Computed values

free-standing ZrO2 slab (parent phase: tetragonal P42/nmc, orientation: (001), cation layers: 6), orientation given for a 3.6 × 3.6 × 5.2 Å bulk cell, each surface carrying 4 adsorbed H2O per 26 Å² by r2SCAN on r2SCAN+rVV10 geometries (remark: not checked against measurements) -> energy of the crystal that it was cut from relative to the bulk monoclinic (P21/c) phase 79.8 meV per cation
gaseous SiPhCl2, name: dichloro(phenyl)silicon by ωB97M-V//ωB97X-D3(BJ) -> change in the cation's energy on relaxing from the neutral's geometry -1.17 eV, change in the anion's energy on relaxing from the neutral's geometry -0.86 eV
rock salt GaN with Mg on 33.3% of the cation sites and Ta on 16.7% of the cation sites, stress-free, one quasi-random Ga24Mg16Ta8N48 cell by HSE06 on r2SCAN+rVV10 geometries (remark: the same calculation in r2SCAN+rVV10 missed its lab check) -> energy relative to the wurtzite phase 252.3 meV per formula unit
interstitial H near the interface of SiO2 on Si0.75Ge0.25(110) strained to Si, 0.6 Å into the Si0.75Ge0.25 from interface 2, bonded to 1 O at charge +1, bonded to 1 Si at charge -1, Fermi level at the VBM of Si0.75Ge0.25, against H2 molecules by HISS (remark: one site in one model; not checked against measurements) -> formation energy (charge 0) 1.55 eV, formation energy (charge -1) 2.14 eV
an extra Ir atom in amorphous Al2O3, charge -1, mean over cells' lowest sites by r²SCAN (remark: a learned potential made the glass) -> Bader charge of Ir -0.99 e, net spin moment 0 μB
amorphous multicomponent oxide with In, Ga and Zn cations in a mole ratio of 3:2:1, Ga atom (neighbours O at 1.84, 1.84 and 1.88 Å; nearest metal Ga at 3.03 Å; 1.98 Å from the defect) with the most spin in its sphere at an O vacancy (charge +1; the missing O was bonded to 2 In, 1 Ga and 1 Zn; nearest metals Ga at 2.0 Å, Zn at 2.5 Å, In at 2.7 Å, In at 3.1 Å and In at 3.6 Å) by r²SCAN (remark: a learned potential made the glass; it may ionize in a larger cell; this form is never the stable one in HSE06) -> net s spin on the atom (in its PAW sphere) 0.102 electrons, net p spin on the atom (in its PAW sphere) 0.097 electrons, net d spin on the atom (in its PAW sphere) 0.007 electrons
OH-containing amorphous SiO2 (OH/Si molar ratio 1/6, cell composition Si36O75H6), one H2 molecule, solute at rest in its lowest-energy site in one amorphous cell, centred 2.58 Å from the nearest atom of the solute-free host, minimum solute–host separation r(H–H) = 2.48 Å by r2SCAN+rVV10 (remark: the glass is a bond-switching model) -> harmonic wavenumber of the guest with the glass held still (highest mode) 4350 cm-1, harmonic wavenumber of the guest with the glass held still (2nd highest mode) 330 cm-1, harmonic wavenumber of the guest with the glass held still (3rd highest mode) 260 cm-1, harmonic wavenumber of the guest with the glass held still (4th highest mode) 190 cm-1, harmonic wavenumber of the guest with the glass held still (5th highest mode) 130 cm-1
heavily boron-doped 3C-SiC (F-43m, doping concentration 3.0×10²¹ cm⁻³, 6.25% C-site substitution), regularly spaced neutral dopants, constrained to the pristine r2SCAN cell, no SO coupling by LAK on r2SCAN geometries (remark: the same calculation in HSE06 missed its lab check) -> calculated change in the band gap (undoped host with as many holes in jellium) 0.082 eV, optical effective mass (undoped host with as many holes in jellium) 0.742 m_e, unscreened plasma energy (undoped host with as many holes in jellium) 2.37 eV
aqueous conversion of [Ti(C2H4NO2)2(OH)2] (distorted octahedral, singlet, ligand bound by 2 amine N and 2 carboxyl O) to [TiO(C2H4NO2)2] (square pyramidal, singlet, ligand bound by 2 amine N and 2 carboxyl O), balanced by liquid water; ligand, in any protonation state: glycinate by LC-ωPBE-D3(BJ)/SMD//B3LYP-D4 with no outer waters (remark: not checked against measurements) -> standard Gibbs energy change at 25 °C 16.6 kJ/mol
Pd monomer on Cu(111) by PBEsol (remark: the same calculation in r2SCAN+rVV10 missed its lab check on barriers) -> hopping diffusion barrier in the easiest direction 0.044 eV
gaseous NiO, name: nickel monoxide by ωB97M-V//ωB97X-D3(BJ) (remark: the singlet is spin-contaminated, so the true gap is probably about twice this) -> electronic energy of the singlet relative to the triplet 0.43 eV
fifth transition state in the aqueous cleavage of the Si-N bond of Si(NH2)2F-NHSiH3 (a cluster model of silicon nitride) by HF with H3O⁺, 3 further explicit waters, etchant at 1 mol/L, its parts already together, associative path; at this point: Si-N breaks by B3LYP-D4/C-PCM -> Si-N distance (bond to the leaving group) 3.217 Å, magnitude of the imaginary frequency 46 cm-1
the aqueous cleavage of the Si-N bond of Si(NH2)2(OH)-N(SiH3)2 (a cluster model of silicon nitride) by HF with H3O⁺, 3 further explicit waters, etchant at 1 mol/L, its parts already together, associative path by PBE0-D3(BJ)/SMD//B3LYP-D4 (remark: this method missed its lab check; in ωB97M-V/SMD it lies below a neighboring minimum, so is no barrier from that side) -> Gibbs energy of the fourth transition state relative to the separated reactants (H transfer, 25 °C) -84.4 kJ/mol
gas-phase ion-pair formation e⁻ + BHMeCl → BMeCl⁺ + H⁻ + e⁻ by CCSD(T)//ωB97X-D3(BJ) (remark: not checked against measurements) -> thermochemical threshold energy at 0 K 10.40 eV
initially bare monoclinic HfO2(-111), after adsorbing 1.5 HCl per nm², 1.31 nm² cell by RPBE//r2SCAN+rVV10 -> shift of the vacuum level from the unmodified surface (against the potential deep in the slab) 0.11 eV
non-crystalline Y2O3, reaction Y-O + H2O → Y-OH + H-O of one molecule with one Y-O bond, at one 2.27 Å bond picked for a low product and as typical, with the attacked Y bonded to 7 O, and the leaving O to 4 Y at angles of 93°, 123° and 133° to the bond, in the product by r2SCAN+rVV10 (remark: a learned potential made the glass; other bonds change too; the attacked bond doesn't fully break) -> Bader charge of the attacked Y 2.23 e, Bader charge of the leaving O -1.44 e, Bader charge of the molecule's O -1.44 e, Bader charge of the transferred H 0.61 e